{"formula": "clean W(110)", "case": "HfCl4 adsorbed on a full inhibitor layer of acetylacetone (enol) (bound by Hacac → C5H7O2* + ½ H2; 2.7 per nm²), slab cell with a surface area of 1.48 nm²", "xc": "rev-vdW-DF2//r²SCAN+rVV10", "remark": "not checked against measurements", "molecular E_ads, negative for exothermic adsorption [eV]": -0.32}
{"formula": "amorphous Al2O3 with 7.2 OH per 100 Å² of surface", "case": "chlorotrimethylsilane adsorbed, slab cell with a surface area of 1.11 nm²", "xc": "optB88-vdW//r²SCAN+rVV10", "remark": "not checked against measurements; one patch of a glass that a learned potential made; the slab has a lower form", "molecular E_ads, negative for exothermic adsorption [eV]": -0.85}
{"formula": "amorphous SiO2 with 4.1 OH per 100 Å² of surface", "case": "bis(cyclopentadienyl)dimethylhafnium adsorbed on a full inhibitor layer of acetic acid (bound by AcOH + OH* → C2H3O2* + H2O; 3.4 per nm²), less one molecule per cell,, slab cell with a surface area of 1.45 nm²", "xc": "r²SCAN+rVV10", "remark": "not checked against measurements; one patch of a glass that a learned potential made; the slab has a lower form", "molecular E_ads, negative for exothermic adsorption [eV]": -0.78}
{"formula": "clean Ru(0001)", "case": "dicarbonyl(cyclopentadienyl)cobalt adsorbed on a full inhibitor layer of acetylacetone (enol) (bound by Hacac → C5H7O2* + ½ H2; 2.5 per nm²), slab cell with a surface area of 1.57 nm²", "xc": "rev-vdW-DF2//r²SCAN+rVV10", "remark": "not checked against measurements; it binds more strongly between the inhibitors", "molecular E_ads, negative for exothermic adsorption [eV]": -0.61}
{"formula": "clean Mo(110)", "case": "MoO2Cl2 adsorbed on a full inhibitor layer of HCOOH (bound by HCOOH → CHO2* + ½ H2; 7.2 per nm²), less one molecule per cell,, slab cell with a surface area of 1.54 nm²", "xc": "rev-vdW-DF2//r²SCAN+rVV10", "remark": "not checked against measurements", "molecular E_ads, negative for exothermic adsorption [eV]": -1.71}
{"formula": "clean TiN (100) facet", "case": "H2O adsorbed on a full inhibitor layer of ethanol (bound by EtOH → C2H5O* + ½ H2; 6.7 per nm²), slab cell with a surface area of 1.78 nm²", "xc": "optB88-vdW//r²SCAN+rVV10", "remark": "r2SCAN+rVV10 missed its lab check on layers' densities and losses; the reference surface relaxed to a lower form", "molecular E_ads, negative for exothermic adsorption [eV]": -0.93}
{"formula": "amorphous Si3N4 film surface with NH2 and NH site densities of 4.3 and 4.3 nm⁻², respectively", "case": "dicarbonyl(methylcyclopentadienyl)(nitrosyl)molybdenum adsorbed on a full inhibitor layer of acetic acid (bound by AcOH + NH2* → C2H3O2* + NH3; 4.3 per nm²), slab cell with a surface area of 1.16 nm²", "xc": "rev-vdW-DF2//r²SCAN+rVV10", "remark": "not checked against measurements; one patch of a glass that a learned potential made; the slab has a lower form", "molecular E_ads, negative for exothermic adsorption [eV]": -0.75}
{"formula": "amorphous HfO2 with 6.7 OH per 100 Å² of surface", "case": "HfI4 adsorbed, slab cell with a surface area of 1.19 nm²", "xc": "rev-vdW-DF2//r²SCAN+rVV10", "remark": "not checked against measurements; one patch of a glass that a learned potential made", "molecular E_ads, negative for exothermic adsorption [eV]": -2.40}
{"formula": "amorphous TiO2 with 4.1 OH per nm²", "case": "tetraisopropoxohafnium adsorbed, 1.46 nm² cell", "xc": "optB88-vdW//r²SCAN+rVV10", "remark": "not checked against measurements; one patch of a glass that a learned potential made", "molecular E_ads, negative for exothermic adsorption [eV]": -3.02}
{"formula": "bare Cu(111)", "case": "bis(ethylcyclopentadienyl)ruthenium adsorbed on a full inhibitor layer of acetylacetone (enol) (bound by Hacac → C5H7O2* + ½ H2; 2.7 per nm²), less one molecule per cell,, 1.48 nm² cell", "xc": "r²SCAN+rVV10", "remark": "not checked against measurements; the inhibitors move aside, over an unknown barrier", "molecular E_ads, negative for exothermic adsorption [eV]": -1.04}
{"formula": "clean Co(0001)", "case": "HfCl4 adsorbed on a full inhibitor layer of butanal (bound by butanal → C4H7O* + ½ H2; 6.1 per nm²), slab cell with a surface area of 1.47 nm²", "xc": "optB88-vdW//r²SCAN+rVV10", "remark": "not checked against measurements", "molecular E_ads, negative for exothermic adsorption [eV]": -0.47}